Calculated properties

bare (100) face of TiN, Mo(CO)6 adsorbed on a full inhibitor layer of trimethoxy(phenyl)silane (bound by SiPh(OMe)3 → SiC8H11O2* + CH3O*; 1.1 per nm²), simulation cell cross-section 1.78 nm² by optB88-vdW//r2SCAN+rVV10 (remark: not checked against measurements) → non-dissociative adsorption energy (negative if bound) -1.15 eV
bare ruthenium(0001), tricarbonyl(trimethylenemethane)ruthenium adsorbed on a full inhibitor layer of diethyl sulfide (bound by Et2S → C2H5S* + C2H5*; 2.5 per nm²), simulation cell cross-section 1.57 nm² by r2SCAN+rVV10 (remark: not checked against measurements) → non-dissociative adsorption energy (negative if bound) -0.68 eV
a-HfO2 with a surface OH coverage of 6.7 per nm², (cyclopentadienyl)tris(dimethylamido)zirconium adsorbed on a full inhibitor layer of aniline (bound by aniline + OH* → C6H6N* + H2O; 4.2 per nm²), simulation cell cross-section 1.19 nm² by rev-vdW-DF2//r2SCAN+rVV10 (remark: not checked against measurements; one patch of a glass that a learned potential made) → non-dissociative adsorption energy (negative if bound) -0.65 eV